First-principles data

formula & space group & case & functional & surface energy per unit area [J m⁻²] \\
\hline
Ru$_5$Pt$_4$(001) surface & I4/mmm, No. 139 & 5.7 Å thick film & SevenNet-l3i5 (machine-learned potential) & 2.12 \\